{"formula": "Si-I", "case": "C_i–O_i complex, overall spin moment 1 μB when the defect charge is +1, 0 μB when it is 0", "xc": "r2SCAN", "remark": "such barriers missed their lab check, and real ones can be far lower", "classical electron trapping barrier from configuration-coordinate potential energy curves, defect charge +1 before capture [eV]": 0.97, "Marcus activation energy for electron capture by the defect in charge state +1 [eV]": 0.85, "classical hole-capture energy barrier from the crossing of the configuration-coordinate curves, initial charge 0 [eV]": 0.04, "nonradiative hole capture barrier in the Marcus approximation, charge state 0 before capture [eV]": 0.03}
{"formula": "InGaZnO4", "sg": "P2/m", "case": "V_Ga–H_i complex, ordered cation arrangement, net magnetization 1 μB (q = -1), 0 μB (q = -2)", "xc": "HSE06", "remark": "one charge is never the lowest (negative U); the carrier changes its orbital on the way; from an extrapolated curve; such barriers missed their lab check, and real ones can be far lower", "classical hole-capture energy barrier from the crossing of the configuration-coordinate curves, initial charge -2 [eV]": 0.09}
{"formula": "ZB InP", "case": "Au_In, overall spin moment 3 μB when the defect charge is +1, 2 μB when it is 0", "xc": "HISS", "remark": "the spin is unsure; such barriers missed their lab check, and real ones can be far lower", "classical hole-capture energy barrier from the crossing of the configuration-coordinate curves, initial charge 0 [eV]": 0.00, "nonradiative hole capture barrier in the Marcus approximation, charge state 0 before capture [eV]": 0.00}
{"formula": "beta-Ga2O3", "sg": "C2/m", "case": "Cr on Ga's site, on the Ga site with 6 O neighbours at a mean 2.00 Å, net spin 2 μB at charge +1 and 3 μB at charge 0", "xc": "HSE06", "remark": "the host also self-traps holes; such barriers missed their lab check, and real ones can be far lower", "classical hole-capture energy barrier from the crossing of the configuration-coordinate curves, initial charge 0 [eV]": 0.03, "nonradiative hole capture barrier in the Marcus approximation, charge state 0 before capture [eV]": 0.02}
{"formula": "wurtzite GaN", "sg": "P63mc", "case": "interstitial W, net spin 1 μB at charge +3 and 2 μB at charge +2, in a metastable form at charge +3", "xc": "DD-r2SCAN", "remark": "the carrier changes its orbital on the way; from an extrapolated curve; such barriers missed their lab check, and real ones can be far lower", "classical hole-capture energy barrier from the crossing of the configuration-coordinate curves, initial charge +2 [eV]": 0.26}
{"formula": "4H-SiC", "sg": "P63mc", "case": "interstitial N, net spin 1 μB at charge 0 and 0 μB at charge -1, in a metastable form at charge -1", "xc": "r2SCAN", "remark": "from an extrapolated curve; such barriers missed their lab check, and real ones can be far lower", "classical hole-capture energy barrier from the crossing of the configuration-coordinate curves, initial charge -1 [eV]": 0.45}
{"formula": "corundum (Al2O3)", "case": "P_O, overall spin moment 0 μB when the defect charge is +7, 1 μB when it is +6", "xc": "HSE06", "remark": "it has rearranged away from the named sites; one charge is never the lowest (negative U); the same atoms are lower as another defect; an unsure charge correction; from an extrapolated curve; such barriers missed their lab check, and real ones can be far lower", "classical electron trapping barrier from configuration-coordinate potential energy curves, defect charge +7 before capture [eV]": 2.22}
{"formula": "monoclinic HfO2", "sg": "P21/c", "case": "In on Hf's site, net spin 1 μB at charge 0 and 0 μB at charge -1", "xc": "DD-r2SCAN", "remark": "the same atoms are lower as another defect; the host also self-traps holes; from an extrapolated curve; such barriers missed their lab check, and real ones can be far lower", "classical hole-capture energy barrier from the crossing of the configuration-coordinate curves, initial charge -1 [eV]": 0.00, "nonradiative hole capture barrier in the Marcus approximation, charge state -1 before capture [eV]": 0.01}
{"formula": "α-quartz SiO2", "sg": "P3221", "case": "P on Si's site next to a vacancy of O, net spin 0 μB at charge +3 and 1 μB at charge +2, in a metastable form at charge +2", "xc": "DD-r2SCAN", "remark": "it has rearranged away from the named sites; the pair isn't bound at some charges; an unsure charge correction; the carrier changes its orbital on the way; such barriers missed their lab check, and real ones can be far lower", "classical hole-capture energy barrier from the crossing of the configuration-coordinate curves, initial charge +2 [eV]": 1.44, "nonradiative hole capture barrier in the Marcus approximation, charge state +2 before capture [eV]": 0.59}
{"formula": "β-Si3N4", "sg": "P63/m", "case": "H_i–O_i complex, total spin moment of 1 μB in the 0 charge state and 0 μB in the -1 charge state, with a metastable structure in the -1 charge state", "xc": "HSE06", "remark": "one charge is never the lowest (negative U); such barriers missed their lab check, and real ones can be far lower", "classical electron trapping barrier from configuration-coordinate potential energy curves, defect charge 0 before capture [eV]": 2.19}
{"formula": "c-In2O3", "case": "Cr_In, 6-fold O-coordinated In site, mean distance 2.19 Å, total magnetic moment 2 μB for q = +1 and 3 μB for q = 0, metastable configuration for q = 0", "xc": "DD-r2SCAN", "remark": "such barriers missed their lab check, and real ones can be far lower", "classical electron trapping barrier from configuration-coordinate potential energy curves, defect charge +1 before capture [eV]": 0.08, "Marcus activation energy for electron capture by the defect in charge state +1 [eV]": 0.11}
{"formula": "diamond-cubic Ge", "sg": "Fd-3m", "case": "Ga_Ge–V_Ge complex, overall spin moment 1 μB when the defect charge is -2, 0 μB when it is -3", "xc": "HISS", "remark": "from an extrapolated curve; such barriers missed their lab check, and real ones can be far lower", "classical hole-capture energy barrier from the crossing of the configuration-coordinate curves, initial charge -3 [eV]": 2.32}
{"formula": "zincblende Si0.5Ge0.5", "case": "F_i, alloy with ordered site occupancy, spin-only moment 0 μ_B at charge state +1, 1 μ_B at charge state 0", "xc": "HISS", "remark": "the same atoms are lower as another defect; one charge is never the lowest (negative U); from an extrapolated curve; such barriers missed their lab check, and real ones can be far lower", "classical electron trapping barrier from configuration-coordinate potential energy curves, defect charge +1 before capture [eV]": 0.00, "Marcus activation energy for electron capture by the defect in charge state +1 [eV]": 0.00, "nonradiative hole capture barrier in the Marcus approximation, charge state 0 before capture [eV]": 0.51}
{"formula": "B4 ZnO", "case": "V_O–V_O complex, overall spin moment 0 μB when the defect charge is +2, 1 μB when it is +1", "xc": "HISS", "remark": "one charge is never the lowest (negative U); such barriers missed their lab check, and real ones can be far lower", "classical hole-capture energy barrier from the crossing of the configuration-coordinate curves, initial charge +1 [eV]": 0.54}
{"formula": "wurtzite AlN", "sg": "P63mc", "case": "interstitial C, net spin 1 μB at charge +1 and 2 μB at charge 0", "xc": "HSE06", "remark": "the spin is unsure; from an extrapolated curve; such barriers missed their lab check, and real ones can be far lower", "classical hole-capture energy barrier from the crossing of the configuration-coordinate curves, initial charge 0 [eV]": 0.75}